First-principles data

Al4SbPAs2 in Pm was studied in r²SCAN (remark: doubtful: it includes the strain energy of another functional's geometry), where its energy of mixing from Al2PAs and Al2SbAs in the Pmn21 structure equals 20.58 meV/atom.